First-principles data

With r2SCAN+rVV10 on rescaled rev-vdW-DF2 geometries, we obtain for P in place of one W atom in the top plane of the W(100) surface (remark: the same calculation in rev-vdW-DF2 missed its lab check on pure metals; metastable, as the impurity lies lower away from the site) a substitution energy (P taken from gaseous PH3 minus 3/2 H2, W returned to solid W) of -2.22 eV and a segregation energy (from the like site 4.6 Å deep, negative if this site is favored) of -4.04 eV.
With CCSD(T) with measured sublimation enthalpies, we obtain for the balanced reaction Ru(CH2CHCHCH2)(CO)3(g) + 11 N2O(g) ⟶ Ru(s) + 11 N2(g) + 3 H2(g) + 7 CO2(g) a reaction enthalpy at 298 K of -34.09 eV.